DFT results

Crystal  System  Method  Remark  Log10 of the forward rate constant in s⁻¹ (200 °C)  Log10 of the forward rate constant in s⁻¹ (300 °C)  Log10 of the forward rate constant in s⁻¹ (400 °C)
reaction Ru(acac)2(CO)2* → Ru(acac)2(CO)* + CO* on Ru(0001) precovered with 3.8 NH per nm²  1.59 nm² cell, acac: acetylacetonate  harmonic transition-state theory on rev-vdW-DF2  this method missed its lab check on clean surfaces' barriers; may be too fast, as any rise to the separated fragments isn't counted  11.3  11.6  11.8